First-principles data

| crystal | system | functional | result |
|---|---|---|---|
| second intermediate in the aqueous cleavage of the Si-Ge bond of SiH2(GeH3)-GeH3 (a cluster model of SiGe) by HO2⁻ (keeping its O-O bond) | 3 further explicit waters, etchant at 1 mol/L, associative path; at this point: with the bond broken and a new group on the center | ωB97M-V/SMD//B3LYP-D4 | intrinsic atomic orbital charge on the central Si 0.85 e; intrinsic atomic orbital charge on the leaving Ge -0.40 e; Si-O Wiberg bond order (new bond) 0.68 |
| second intermediate in the aqueous cleavage of the Si-Si bond of SiH2F-SiH3 (a cluster model of silicon) by water | 3 further explicit waters, in pure water, associative path; at this point: with the bond broken and a new group on the center | ωB97M-V/SMD//B3LYP-D4 | intrinsic atomic orbital charge on the central Si 1.42 e; intrinsic atomic orbital charge on the leaving Si -0.18 e; Si-O Wiberg bond order (new bond) 0.83 |
| the fourth transition state in the aqueous cleavage of the Si-H bond of Si(NH2)3-H (a cluster model of hydrogen-rich nitride or polysilazane) by water | 3 further explicit waters, in pure water, associative path; at this point: H transfer | ωB97M-V/SMD//B3LYP-D4 | intrinsic atomic orbital charge on the central Si 1.77 e; intrinsic atomic orbital charge on the leaving H -0.46 e |
| second intermediate in the aqueous cleavage of the Si-Si bond of SiH2(OH)-Si(SiH3)2GeH3 (a cluster model of SiGe) by OH⁻ | 3 further explicit waters, etchant at 1 mol/L, associative path; at this point: with the bond broken and a new group on the center | ωB97M-V/SMD//B3LYP-D4 | intrinsic atomic orbital charge on the central Si 1.37 e; intrinsic atomic orbital charge on the leaving Si -0.46 e |
| second transition state in the aqueous cleavage of the Si-Si bond of Si(OH)-Si at a corner of a ten-atom cage cut from silicon and capped with H, as on a (111) face (a cluster model of silicon) by OH⁻ | 3 further explicit waters, etchant at 1 mol/L, direct path with no adduct; at this point: H transfer | ωB97M-V/SMD//B3LYP-D4 | intrinsic atomic orbital charge on the central Si 1.10 e; intrinsic atomic orbital charge on the leaving Si -0.10 e |
| the third intermediate in the aqueous cleavage of the Si-Si bond of SiH(NH2)2-SiH3 (a cluster model of silicon-rich nitride) by HF2⁻ | 3 further explicit waters, etchant at 1 mol/L, associative path; at this point: with the bond broken and a new group on the center | ωB97M-V/SMD//B3LYP-D4 | intrinsic atomic orbital charge on the central Si 1.66 e; intrinsic atomic orbital charge on the leaving Si -0.31 e |
| the third transition state in the aqueous cleavage of the Si-H bond of SiH(SiH3)2-H (a cluster model of silicon) by OH⁻ | 4 further explicit waters, etchant at 1 mol/L, associative path; at this point: H transfer | ωB97M-V/SMD//B3LYP-D4 | intrinsic atomic orbital charge on the central Si 0.69 e; intrinsic atomic orbital charge on the leaving H -0.44 e |
| INT2 for Si–Ge bond cleavage in SiH2(OH)-GeH3 (SiGe cluster model) by aqueous OH⁻ | 3 further explicit waters, etchant at 1 mol/L, associative path; at this point: with the bond broken and a new group on the center | ωB97M-V/SMD//B3LYP-D4 | intrinsic atomic orbital charge on the central Si 1.38 e; intrinsic atomic orbital charge on the leaving Ge -0.38 e |